First-principles data

Task: estimate the r2SCAN-D4//ωB97X-D3(BJ) result for gaseous MnCp (name: (cyclopentadienyl)manganese) (remark: not checked against measurements).
Answer: EA_vert 0.27 eV, electron affinity (adiabatic) 0.31 eV and first VDE of the corresponding monoanion 0.88 eV

Task: estimate the B2GP-PLYP-D3(BJ)//ωB97X-D3(BJ) result for gaseous CI2 (name: diiodomethylene) (remark: not checked against measurements).
Answer: EA_vert 1.87 eV, electron affinity (adiabatic) 2.20 eV and first VDE of the corresponding monoanion 2.36 eV

Q: What does ωB97M-V//ωB97X-D3(BJ) give for gaseous W(NtBu)(NMe2) (name: (tert-butylimido)(dimethylamido)tungsten) (remark: not checked against measurements; a ground state's spin is unsure)?
A: The EA_vert is 1.10 eV, the electron affinity (adiabatic) is 1.20 eV and the first VDE of the corresponding monoanion is 1.28 eV.

Task: estimate the ωB97M-V//ωB97X-D3(BJ) result for gaseous FeI(CO) (name: carbonyliodoiron) (remark: not checked against measurements; spin-contaminated; probably a little low, as the bonds to iodine come out too short).
Answer: EA_vert 1.27 eV and first VDE of the corresponding monoanion 1.70 eV

Q: What does CCSD(T)//ωB97X-D3(BJ) give for gaseous SnH2I2 (name: dihydridodiiodotin) (remark: not checked against measurements; probably a little low, as the bonds to iodine come out too short)?
A: The EA_vert is 0.36 eV and the first VDE of the corresponding monoanion is 2.73 eV.

Q: What does CCSD(T)//ωB97X-D3(BJ) give for gaseous GeCl2I (name: dichloroiodogermyl radical) (remark: not checked against measurements; probably a little low, as the bonds to iodine come out too short)?
A: The EA_vert is 2.98 eV and the first VDE of the corresponding monoanion is 4.29 eV.

Task: estimate the ωB97M-V//ωB97X-D3(BJ) result for gaseous WI (name: tungsten monoiodide) (remark: not checked against measurements; includes a large, rough spin-orbit shift; probably a little low, as the bonds to iodine come out too short).
Answer: EA_vert 1.71 eV

Task: estimate the CCSD(T)//ωB97X-D3(BJ) result for gaseous Ni(CO)(N2) (name: carbonyl(dinitrogen)nickel) (remark: not checked against measurements; spin-contaminated).
Answer: EA_vert -0.12 eV, electron affinity (adiabatic) 0.14 eV and first VDE of the corresponding monoanion 0.20 eV

Q: What does ωB97M-V//ωB97X-D3(BJ) give for gaseous IO2 (name: iodine dioxide) (remark: not checked against measurements)?
A: The EA_vert is 2.43 eV, the electron affinity (adiabatic) is 2.63 eV and the first VDE of the corresponding monoanion is 2.72 eV.

Q: What does r2SCAN-D4//ωB97X-D3(BJ) give for gaseous SnClI2 (name: chlorodiiodotin) (remark: not checked against measurements; probably a little low, as the bonds to iodine come out too short)?
A: The EA_vert is 3.06 eV and the first VDE of the corresponding monoanion is 3.97 eV.

Q: What does r2SCAN-D4//ωB97X-D3(BJ) give for gaseous MnI(CO) (name: carbonyliodomanganese) (remark: not checked against measurements; an electronic state is unsure; not a one-electron transition, so may not be a spectrum's first strong band; probably a little low, as the bonds to iodine come out too short)?
A: The EA_vert is 1.25 eV.

Q: What does B2GP-PLYP-D3(BJ)//ωB97X-D3(BJ) give for gaseous TiCl(OH) (name: chloro(hydroxo)titanium) (remark: not checked against measurements; spin-contaminated)?
A: The EA_vert is 0.67 eV, the electron affinity (adiabatic) is 0.70 eV and the first VDE of the corresponding monoanion is 0.72 eV.

Q: What does B2GP-PLYP-D3(BJ)//ωB97X-D3(BJ) give for gaseous RuOI2 (name: diiodooxoruthenium) (remark: not checked against measurements; a ground state's spin is unsure; probably a little low, as the bonds to iodine come out too short)?
A: The EA_vert is 2.49 eV.

Task: estimate the PBE0-D3(BJ)//ωB97X-D3(BJ) result for gaseous SiCl2I2 (name: dichlorodiiodosilane) (remark: not checked against measurements).
Answer: EA_vert 0.41 eV, electron affinity (adiabatic) 1.61 eV and first VDE of the corresponding monoanion 2.79 eV

Q: What does B2GP-PLYP-D3(BJ)//ωB97X-D3(BJ) give for gaseous CrI2 (name: chromium diiodide) (remark: not checked against measurements; probably a little low, as the bonds to iodine come out too short)?
A: The EA_vert is 2.70 eV and the first VDE of the corresponding monoanion is 3.07 eV.

Q: What does ωB97M-V//ωB97X-D3(BJ) give for gaseous CoF(CO)2 (name: dicarbonylfluorocobalt) (remark: not checked against measurements; the double hybrid and the other functionals disagree; spin-contaminated)?
A: The EA_vert is 1.13 eV.